Simulation summary

H-terminated Si0.5Ge0.5(100)-(2×1) with one H per dimer atom, etch step (*Ge)(*Si)(*SiH)GeH + HCl(g) → (*Si)(*SiH)GeHCl + *GeH (HCl breaking the Ge-Ge back bond), at the Ge that starts bonded to H at 1.54, Si at 2.40, Si at 2.46 and Ge at 2.44 Å, whose 2.44 Å bond breaks, 1.22 nm² cell by r²SCAN+rVV10 (remark: its k-points omit Γ, so the gap may be too wide; one random arrangement of the alloy) -> vacuum-aligned HOMO level of the starting slab -5.06 eV, lowest unoccupied orbital energy of the initial slab on the absolute vacuum scale -3.38 eV, highest occupied eigenvalue of the reacted slab, referenced to the vacuum level, with no gas-phase products present -5.39 eV, lowest unoccupied energy level of the slab relative to vacuum after the reaction step and removal of any gaseous product -3.62 eV
low-cristobalite SiO2(101) carrying 4.9 single (Q³) SiOH groups per 100 Å², reaction O-Ta(NMe2)3(OH)* + H2O → O-Ta(NMe2)2(OH)2* + HNMe2 (co-reactant's ligand exchange; following O-H* + Ta(NMe2)5 → O-Ta(NMe2)4* + HNMe2 and then O-Ta(NMe2)4* + H2O → O-Ta(NMe2)3(OH)* + HNMe2; the grafted Ta is bonded to one O of the surface), 1.63 nm² cell by r²SCAN+rVV10 -> vacuum-referenced highest occupied level of the unreacted slab -5.35 eV, position of the initial slab's lowest empty electronic state relative to E_vac -1.40 eV, out-of-plane dipole moment change per cell from the starting surface to the transition state (outward positive) -0.18 e Å
clean Si(100) p(2×2) with buckled dimers, reaction Zr(NEtMe)4 → Zr(NEtMe)3* + NEtMe* (dissociative adsorption), 1.18 nm² cell by r²SCAN+rVV10 (remark: its k-points omit Γ, so the gap may be too wide) -> vacuum-referenced highest occupied level of the unreacted slab -5.35 eV, position of the initial slab's lowest empty electronic state relative to E_vac -4.91 eV
bare β-Si3N4(0001), reaction SiH2(NEt2)2 → SiH2(NEt2)* + NEt2* (dissociative adsorption), 1.50 nm² cell by r²SCAN+rVV10 -> vacuum-referenced highest occupied level of the unreacted slab -6.21 eV, position of the initial slab's lowest empty electronic state relative to E_vac -3.34 eV
H-terminated Ge(111) (one H per surface Ge atom), etch step (*Ge)SiCl3 → *GeCl + SiCl2(g) (SiCl2 leaving), 1.25 nm² cell by r²SCAN+rVV10 (remark: its k-points omit Γ, so the gap may be too wide) -> vacuum-aligned HOMO level of the starting slab -4.97 eV, lowest unoccupied orbital energy of the initial slab on the absolute vacuum scale -3.48 eV, highest occupied eigenvalue of the reacted slab, referenced to the vacuum level, with no gas-phase products present -4.99 eV, lowest unoccupied energy level of the slab relative to vacuum after the reaction step and removal of any gaseous product -3.50 eV
hydroxylated α-Al2O3(0001) surface with 15.3 nm⁻² of bridging OH, reaction O-H* + (O)2Ta(NMe2)3* → (O)3Ta(NMe2)2* + HNMe2 (later ligand exchange; following O-H* + Ta(NMe2)5 → O-Ta(NMe2)4* + HNMe2 and then O-H* + O-Ta(NMe2)4* → (O)2Ta(NMe2)3* + HNMe2; the grafted Ta is bonded to two O and one OH of the surface), 1.37 nm² cell by r²SCAN+rVV10 -> E_HOMO (slab, vs. vacuum, after reaction, any gas product removed) -4.38 eV, slab LUMO energy relative to vacuum after the reaction step (any gaseous product removed) -1.40 eV, outward dipole moment change Δμ per cell after the reaction step, relative to the surface before it, excluding any gas-phase product 0.22 e Å
hydroxylated monoclinic HfO2(-111) surface bearing 2.3 terminal OH and 2.3 bridging OH per nm², reaction O-H* + NbF5 → O-NbF4* + HF (first ligand exchange), 1.31 nm² cell by r²SCAN+rVV10 -> vacuum-referenced highest occupied level of the unreacted slab -7.02 eV, position of the initial slab's lowest empty electronic state relative to E_vac -2.18 eV, out-of-plane dipole moment change per cell from the starting surface to the transition state (outward positive) -0.50 e Å